| Compound | System | Functional | Al-Br distance (bond that the reaction forms) [Å] | Al-Br Mayer bond order (bond that the reaction forms) |
|---|---|---|---|---|
| initial complex of BBr$_2$CH$_3$ with Al(CH$_3$)$_3$ on the gas-phase ligand-exchange pathway to BBr(CH$_3$)$_2$ + Al(CH$_3$)$_2$Br | singlet state | ωB97X-D3(BJ) | 3.49 | 0.05 |
| initial complex of BH$_2$Br with AlH$_3$ on the gas-phase ligand-exchange pathway to BH$_3$ + AlH$_2$Br | singlet state | ωB97X-D3(BJ) | 3.52 | 0.05 |
| initial complex of TaH$_2$Br$_3$ with AlH$_3$ on the gas-phase ligand-exchange pathway to TaH$_3$Br$_2$ + AlH$_2$Br | singlet state | ωB97X-D3(BJ) | 3.48 | 0.00 |